Simulation summary

According to r2SCAN meta-GGA, hexagonal Ba<sub>3</sub>BN<sub>3</sub> (space group P6<sub>3</sub>/m) has a calculated density of 5.10 g/cm3, an energy relative to competing phases of 147 meV per atom and an atomization energy per atom of 4.67 eV per atom.

At the r2SCAN meta-GGA level, hexagonal PdBe<sub>2</sub> (space group P6<sub>3</sub>/mmc) shows a calculated density of 6.91 g/cm3, an energy relative to competing phases of 37 meV per atom, an atomization energy per atom of 4.31 eV per atom and a DOS at E<sub>F</sub> of 0.30 per eV per atom.

According to DFT (PBEsol), cubic MoZn<sub>3</sub> (space group Pm-3m) has a calculated density of 8.81 g/cm3 and a DOS at E<sub>F</sub> of 0.24 per eV per atom.

At the r2SCAN meta-GGA level, trigonal MnTe<sub>2</sub> (space group P-3m1) shows a calculated density of 6.29 g/cm3, an energy relative to competing phases of 2 meV per atom, an atomization energy per atom of 2.99 eV per atom and a DOS at E<sub>F</sub> of 0.41 per eV per atom. When MnTe2 (Pa-3) is measured, the density is 6.15 g/cm³ (from lattice constant).

At the r2SCAN+rVV10 level, cubic NF<sub>3</sub> (space group F23) shows a calculated density of 1.34 g/cm3, an energy relative to competing phases of 34 meV per atom and an atomization energy per atom of 2.40 eV per atom.

According to r2SCAN+U, cubic KTaSb<sub>2</sub>O<sub>6</sub> (space group Pa-3) has a calculated density of 5.48 g/cm3 and an energy relative to competing phases of 49 meV per atom.

According to r2SCAN meta-GGA, Li3Cu3Ag (space group P-6m2) has a calculated density of 5.49 g/cm3, an energy relative to competing phases of 37 meV per atom, an atomization energy per atom of 2.80 eV per atom and a DOS at E<sub>F</sub> of 0.30 per eV per atom.

At the r2SCAN+rVV10 level, half-Heusler MgAuSn shows a calculated density of 8.56 g/cm3, an energy relative to competing phases of -68 meV per atom, an atomization energy per atom of 3.46 eV per atom and a DOS at E<sub>F</sub> of 0.33 per eV per atom.

At the DFT (PBEsol) level, Pd2PtCdIn2 (space group Pmc21) shows a calculated density of 12.20 g/cm3, an energy relative to competing phases of 25 meV per atom and a DOS at E<sub>F</sub> of 0.36 per eV per atom.

According to r2SCAN meta-GGA, tetragonal Zn<sub>2</sub>AuInTe<sub>4</sub> (space group I-4) has a calculated density of 6.42 g/cm3, an energy relative to competing phases of 27 meV per atom and an atomization energy per atom of 2.65 eV per atom.

According to r2SCAN meta-GGA, tetragonal MnCo<sub>3</sub> (space group P4/mmm) has a calculated density of 8.35 g/cm3, an energy relative to competing phases of -7 meV per atom, an atomization energy per atom of 4.48 eV per atom and a DOS at E<sub>F</sub> of 0.47 per eV per atom.

According to r2SCAN+rVV10, Sn3W4S11 (space group P3) has a calculated density of 5.91 g/cm3, an energy relative to competing phases of 61 meV per atom and an atomization energy per atom of 5.05 eV per atom.

At the r2SCAN meta-GGA level, tetragonal YTaRu<sub>4</sub>SnGe (space group P4/mmm) shows a calculated density of 11.18 g/cm3, an energy relative to competing phases of 35 meV per atom and an atomization energy per atom of 6.04 eV per atom.

At the optB86b-vdW level, orthorhombic AgBiO<sub>2</sub> (space group Pca2<sub>1</sub>) shows a calculated density of 8.85 g/cm3 and an energy relative to competing phases of 31 meV per atom.

According to r2SCAN meta-GGA, Sn5TeS4 (space group Cmc21) has a calculated density of 5.08 g/cm3, an energy relative to competing phases of 24 meV per atom and an atomization energy per atom of 3.46 eV per atom.

According to DFT-LDA, monoclinic BaMgZnGa<sub>2</sub>N<sub>4</sub> (space group P2/m) has a calculated density of 6.15 g/cm3 and an energy relative to competing phases of 28 meV per atom.